Computed values

HSE06 on r2SCAN geometries gives an O atom (bonded to 1 In, 2 Ga and 1 Zn; 3.48 Å from the defect) at an O vacancy holding one H (charge +1; as H on metal; the missing O was bonded to 2 In and 1 Ga; nearest metals In at 2.0 Å, Ga at 2.0 Å, In at 2.1 Å, Ga at 3.0 Å and In at 3.5 Å) in reduced-density amorphous InGaZnO4 (ρ = 5.24 g cm⁻³) (remark: such values missed their lab check; a learned potential made the glass) a ¹⁷O NMR quadrupolar coupling parameter C_Q of 2.74 MHz.